Simulation summary

At the HSE06 level, CdNi$_{6}$Ta (space group P4/mmm) (lattice fixed to that of TaNi$_{6}$In) shows a computed band gap of 0.00 eV.

At the PBE0 level, ordered AlP$_{0.5}$Sb$_{0.5}$ (space group Pmc2$_{1}$) (under biaxial strain of -1% in the (001) plane) shows a computed band gap of 2.12 eV.

According to r2SCAN+rVV10, Zn$_{3}$HgBeS$_{3}$Te$_{2}$ (space group Cm) has a computed band gap of 0.86 eV.

At the r2SCAN level, Ga$_{2}$O$_{3}$ (space group R3m) (under biaxial strain of -1% in the (0001) plane) shows a computed band gap of 2.79 eV. Experiment gives unstrained Ga2O3 (β) a band gap of 4.6 eV (bulk sample, REELS).

According to HSE06, anatase TiO2 (space group I41/amd) has a computed band gap of 3.62 eV. Measurements on it find a band gap of 3.26 eV (anatase).

According to GW (G0W0@HSE06), spinel Al$_{2}$CdO$_{4}$ (shear strain of +3% between the [110] and [001] directions) has a computed band gap of 5.19 eV.

According to HSE06, ordered Sc$_{0.5}$In$_{0.25}$Al$_{0.25}$N (space group P2/m) has a computed band gap of 2.60 eV.

According to HISS, GeSi$_{3}$C$_{3}$Sn (space group Amm2) has a computed band gap of 0.00 eV.

According to HSE06, SrLaSi2 (space group Pmc21) has a computed band gap of 0.00 eV.

According to HSE06, ordered Sn$_{0.75}$Ge$_{0.25}$Se (space group Cm) (at a pressure of 0.5 GPa) has a computed band gap of 0.99 eV.

According to LC-ωPBE, Al$_{2}$BaSe$_{4}$ (space group Cccm) has a computed band gap of 8.88 eV.

According to PBEsol0, ordered In$_{0.8}$Al$_{0.2}$P$_{0.2}$As$_{0.8}$ (space group R3m) (-2% uniaxial deformation along [11$\bar{2}$0]) has a computed band gap of 1.51 eV.

According to r2SCAN, Bi$_{2}$Ca$_{2}$Sr$_{3}$O$_{2}$ (space group P$\bar{4}$m2) has a computed band gap of 0.96 eV.

At the HSE06+D3(BJ) level, SnSiSSe3 (space group P3m1) (on the lattice of SnGeSSe3) shows a computed band gap of 1.20 eV.

At the HSE06 level, Al$_{4}$NiRhRu$_{2}$ (space group Pmm2) (-2% uniaxial deformation along [100]) shows a computed band gap of 0.00 eV.

At the GLLB-SC level, MgCN2 (space group P63/mmc) (+1.5% shear strain between [1-100] and [11-20]) shows a computed band gap of 6.06 eV.